Calculated properties

rhombohedral AlGaN2 [R-3m]
functional: DFT (PBE)
cell volume per atom: 9 A^3/atom